Simulation summary

GFN1-xTB (tight binding) predicts that hexagonal W3TaSe8 (#187) has an average DOS within approximately ±0.4 eV of the Fermi level of 0.342 states/eV per atom.
DFT-r2SCAN predicts that orthorhombic niobium dioxide (NbO2) (#61) has an average DOS within approximately ±0.4 eV of the Fermi level of 0.539 states/eV per atom and a ΔE (vs. I41/a phase) of 75.88 meV/atom.
vdW-DF-cx predicts that Fe8S4TeSe3 (I4mm) has an average DOS within approximately ±0.4 eV of the Fermi level of 0.738 states/eV per atom.
r2SCAN+rVV10 gives TaRh (Pmma) an average DOS within approximately ±0.4 eV of the Fermi level of 0.775 states/eV per atom.
OFR2 gives orthorhombic PtFe3Zr8 (#21) an average DOS within approximately ±0.4 eV of the Fermi level of 1.062 states/eV per atom.
DFT-r2SCAN predicts that tetragonal Mo2NbTa3 (#139) (I4/mmm order with 56% unlike pairs) has an average DOS within approximately ±0.4 eV of the Fermi level of 0.969 states/eV per atom and a ΔE vs. P4/mmm order of 10.69 meV/atom.
GAM predicts that tetragonal SnHgSr2 (#123) (P4/mmm order with 67% unlike pairs) has an average DOS within approximately ±0.4 eV of the Fermi level of 0.522 states/eV per atom.
DFT (LDA) gives monoclinic In2ScSiS2 (#15) (at 4 GPa) an average DOS within approximately ±0.4 eV of the Fermi level of 0.294 states/eV per atom.
DFT-r2SCAN gives cubic platinum difluoride (PtF2) (#205) an average DOS within approximately ±0.4 eV of the Fermi level of 0.660 states/eV per atom.
DFT-r2SCAN predicts that monoclinic Pd10Mn (#12) has an average DOS within approximately ±0.4 eV of the Fermi level of 1.090 states/eV per atom, a spin polarisation near the Fermi level of -18.61 % and a largest local magnetic moment (spin contribution) of 4.113 μB.
OFR2 gives trigonal Pb7Si2C3 (#156) an average DOS within approximately ±0.4 eV of the Fermi level of 0.398 states/eV per atom.
DFT-r2SCAN gives cubic CdZnAu4O8 (#216) (remark: doubtful: the cells may be in different spin or electronic states, so their differences needn't come from the stated change) an average DOS within approximately ±0.4 eV of the Fermi level of 0.856 states/eV per atom.
DFT-PBEsol predicts that rhombohedral PuO (#166) (+2.4% uniaxial strain along [1-100]) (remark: doubtful) has an average DOS within approximately ±0.4 eV of the Fermi level of 1.725 states/eV per atom.
BEEF-vdW gives CoNiZnO4 (Imma) (at 10 GPa) an average DOS within approximately ±0.4 eV of the Fermi level of 0.297 states/eV per atom, a spin polarisation near the Fermi level of 82.62 % and a largest local magnetic moment (spin contribution) of 0.809 μB.
BEEF-vdW gives trigonal LuBaP2O8 (#164) (+2% biaxial strain in the (0001) plane) an average DOS within approximately ±0.4 eV of the Fermi level of 0.846 states/eV per atom, an E_strain of 5.322 meV/atom and an average in-plane normal stress (+ tensile, − compressive) of 2.739 GPa.
WC gives Ba3Sc2HfO9 (P-3m1) (+1% biaxial strain in the (0001) plane) an average DOS within approximately ±0.4 eV of the Fermi level of 0.806 states/eV per atom.